DFT results

LDA gives Mn2SnTe4 in Cmmm (remark: not the ground state; without LO-TO splitting) a highest zone-center phonon of 176 cm⁻¹.